According to r2SCAN+rVV10, CdZn4Te4Se (space group No. 44) has a shear modulus of 23 GPa and a Young's modulus of 60 GPa.